Q: What does HSE06 give for the W_Zr defect in Mo3Zr3N4 in R32 (1/12 substitution)?
A: The density of electronic states g(E) within roughly 0.4 eV on either side of the Fermi level is 0.391 states/eV per atom.

Q: What does r2SCAN give for the Si_Ga defect in Ga2La5 in C2/c (1/8 substitution) (remark: doubtful: the cells may differ in a second way, such as a distortion that only some of them made, so their differences needn't come from the stated change)?
A: The density of electronic states g(E) within roughly 0.4 eV on either side of the Fermi level is 1.059 states/eV per atom.

Task: estimate the rVV10 result for Ta12S23Br in P31m.
Answer: density of electronic states g(E) within roughly 0.4 eV on either side of the Fermi level 0.569 states/eV per atom

Task: estimate the LDA result for Sn4S4TeSe3 in Pm.
Answer: density of electronic states g(E) within roughly 0.4 eV on either side of the Fermi level 0.120 states/eV per atom

Task: estimate the r2SCAN result for the neutral V_Ni defect (site 5 of 5) in Ni8PtFe3 in P2/m (24-atom simulation cell).
Answer: density of electronic states g(E) within roughly 0.4 eV on either side of the Fermi level 0.594 states/eV per atom, electron spin polarization in an energy window around EF -52.90 %, M_tot per cell 30.84 μB and largest local magnetic moment (spin contribution) 3.291 μB

Task: estimate the HSE12 result for the neutral Ga_Pd defect in GaPdLaN in P4/nmm (32-atom simulation cell).
Answer: density of electronic states g(E) within roughly 0.4 eV on either side of the Fermi level 0.234 states/eV per atom

Q: What does optB88-vdW give for the neutral Sn_i defect in SnNb5Ge2 in Fmmm (32-atom simulation cell)?
A: The density of electronic states g(E) within roughly 0.4 eV on either side of the Fermi level is 0.539 states/eV per atom.

Task: estimate the BEEF-vdW result for the Mn_Ta defect in L12 Rh3Ta in Pm-3m (1/8 substitution).
Answer: density of electronic states g(E) within roughly 0.4 eV on either side of the Fermi level 0.843 states/eV per atom, M_tot per cell 0.006 μB and largest local magnetic moment (spin contribution) 0.019 μB

Task: estimate the EV93 result for the neutral V_Hf defect in Hf2Be17 in R-3m (38-atom simulation cell).
Answer: density of electronic states g(E) within roughly 0.4 eV on either side of the Fermi level 0.181 states/eV per atom

Q: What does HSE03 give for a neutral In vacancy (next to 12 Cu and 4 In) in AgCu8In3 in P3m1 (36-atom cell)?
A: The density of electronic states g(E) within roughly 0.4 eV on either side of the Fermi level is 0.286 states/eV per atom.

Task: estimate the r2SCAN result for Sn2Pd13 in P-1.
Answer: density of electronic states g(E) within roughly 0.4 eV on either side of the Fermi level 0.939 states/eV per atom

Task: estimate the LDA result for Ru substituting for Al (site 1 of 3) in TiAl2 in Cmmm (12.5% Ru).
Answer: density of electronic states g(E) within roughly 0.4 eV on either side of the Fermi level 0.726 states/eV per atom

Task: estimate the HSEsol result for Ba substituting for Rb in RbO8 in P-1 (16.7% Ba).
Answer: density of electronic states g(E) within roughly 0.4 eV on either side of the Fermi level 0.152 states/eV per atom

Task: estimate the optB88-vdW result for the Au_Cu defect (site 4 of 4) in Al4Cu4Mo3 in Cm (1/12 substitution).
Answer: density of electronic states g(E) within roughly 0.4 eV on either side of the Fermi level 0.539 states/eV per atom

Q: What does MS-PBEl give for Cu7PdPt4 in P-3m1?
A: The density of electronic states g(E) within roughly 0.4 eV on either side of the Fermi level is 0.435 states/eV per atom.

Q: What does TM give for PtMn in P4/mmm (remark: doubtful: the run may have ended in a false, metastable or unconverged electronic or spin state)?
A: The density of electronic states g(E) within roughly 0.4 eV on either side of the Fermi level is 0.554 states/eV per atom.

Q: What does r2SCAN+rVV10 give for the W_Nb defect in Heusler AlRu2Nb (1/8 substitution)?
A: The density of electronic states g(E) within roughly 0.4 eV on either side of the Fermi level is 0.234 states/eV per atom.

Task: estimate the r2SCAN result for the neutral V_Ta defect (next to 4 Mo and 4 W) in Mo3WTa4 in Pmmm (32-atom simulation cell).
Answer: density of electronic states g(E) within roughly 0.4 eV on either side of the Fermi level 0.784 states/eV per atom

Task: estimate the HISS result for Al9Ir2Ca in P6/mmm.
Answer: density of electronic states g(E) within roughly 0.4 eV on either side of the Fermi level 0.129 states/eV per atom

Q: What does PBEsol give for the neutral Li_i defect in IrScBaO6 in P312 (27-atom simulation cell) (remark: doubtful)?
A: The density of electronic states g(E) within roughly 0.4 eV on either side of the Fermi level is 0.470 states/eV per atom, the electron spin polarization in an energy window around EF is 13.43 %, the M_tot per cell is 2.292 μB and the largest local magnetic moment (spin contribution) is 0.901 μB.

Q: What does r2SCAN+rVV10 give for Heusler Co2FeGe?
A: The density of electronic states g(E) within roughly 0.4 eV on either side of the Fermi level is 0.237 states/eV per atom and the largest local magnetic moment (spin contribution) is 3.142 μB.

Task: estimate the LDA result for ZrTi6Sn4 in R-3m.
Answer: density of electronic states g(E) within roughly 0.4 eV on either side of the Fermi level 1.089 states/eV per atom

Q: What does r2SCAN+rVV10 give for the Pt_Co defect in AuCo4Zr in F-43m (1/16 substitution)?
A: The density of electronic states g(E) within roughly 0.4 eV on either side of the Fermi level is 0.854 states/eV per atom, the electron spin polarization in an energy window around EF is -49.99 %, the M_tot per cell is 22.7 μB and the largest local magnetic moment (spin contribution) is 1.795 μB.

Q: What does AM05 give for Ag substituting for Al in Ti2AlN in P63/mmc (25% Ag)?
A: The density of electronic states g(E) within roughly 0.4 eV on either side of the Fermi level is 0.482 states/eV per atom.

Q: What does PBEsol give for the Hf_Ta defect in AlMoTaTi in P4mm (1/8 substitution)?
A: The density of electronic states g(E) within roughly 0.4 eV on either side of the Fermi level is 0.575 states/eV per atom.

Task: estimate the optPBE-vdW result for the neutral Sn_Pt defect (site 3 of 4) in BiSn2Pt9 in P4/mmm (24-atom simulation cell).
Answer: density of electronic states g(E) within roughly 0.4 eV on either side of the Fermi level 0.624 states/eV per atom

Task: estimate the HSE06 result for Mg15Bi in P-6m2.
Answer: density of electronic states g(E) within roughly 0.4 eV on either side of the Fermi level 0.362 states/eV per atom

Task: estimate the r2SCAN result for the neutral V_Zr defect in Pd2Zr in I4/mmm (27-atom simulation cell).
Answer: density of electronic states g(E) within roughly 0.4 eV on either side of the Fermi level 0.572 states/eV per atom

Task: estimate the PBEsol result for Ag2YSr2 in P4/mbm.
Answer: density of electronic states g(E) within roughly 0.4 eV on either side of the Fermi level 0.893 states/eV per atom

Task: estimate the vdW-DF-cx result for the neutral V_Ru defect in Al9Ru2Y3 in Immm (28-atom simulation cell).
Answer: density of electronic states g(E) within roughly 0.4 eV on either side of the Fermi level 0.431 states/eV per atom

Task: estimate the HSE06 result for PtLaAs in P6_3/mmc.
Answer: density of electronic states g(E) within roughly 0.4 eV on either side of the Fermi level 0.238 states/eV per atom

Q: What does r2SCAN give for the Cr_V defect in a sheet of PdVTe4 (1/6 substitution)?
A: The density of electronic states g(E) within roughly 0.4 eV on either side of the Fermi level is 0.451 states/eV per atom, the electron spin polarization in an energy window around EF is 23.72 %, the M_tot per cell is 8.704 μB and the largest local magnetic moment (spin contribution) is 3.076 μB.